First-principles data

Within HSE06, Rh2CuSi (space group Fm-3m, no. 225) is found to have a lowest optical phonon frequency at Γ (imaginary shown as negative) of 209.0 1/cm.

PdAg (space group Pmmn) was studied in r2SCAN, where its Debye temperature (elastic) equals 264.0 K.

Ta4CuNiAl4 (space group Amm2, no. 38) was studied in r2SCAN (remark: without LO-TO splitting), where its top zone-centre optical mode equals 356 1/cm.

Si6GeCSn4 (space group C2) (+2.4% biaxial strain in the (001) plane) was studied in PBEsol, where its lowest optical phonon frequency at Γ (imaginary shown as negative) equals 62.45 1/cm.